First-principles data

We ran harmonic transition-state theory on optB88-vdW//rev-vdW-DF2 on the reaction Ru(Me-amd)2(CO)* → Ru(Me-amd)2* + CO* on Ru(10-15) (Me-amd: N,N'-dimethylacetamidinate) (remark: the same calculation in rev-vdW-DF2 missed its lab check on barriers; an earlier saddle may be higher) and found that its log10(k$_{f}$/s⁻¹) at 200 °C is 13.0, its log10(k$_{f}$/s⁻¹) at 300 °C is 13.1, its log10(k$_{f}$/s⁻¹) at 400 °C is 13.1 and its log10(k$_{rev}$/s⁻¹) at 300 °C, per site at unit coverages is 11.3.

When MoO(C$_{2}$H$_{4}$)F$_{3}$* → MoOF$_{3}$* + C$_{2}$H$_{4}$* on Mo(110) is calculated with harmonic transition-state theory on r²SCAN+rVV10//rev-vdW-DF2 (remark: the same calculation in rev-vdW-DF2 missed its lab check on barriers), the log10(k$_{f}$/s⁻¹) at 200 °C is 10.7, the log10(k$_{f}$/s⁻¹) at 300 °C is 11.0, the log10(k$_{f}$/s⁻¹) at 400 °C is 11.3 and the log10(k$_{rev}$/s⁻¹) at 300 °C, per site at unit coverages is 6.7.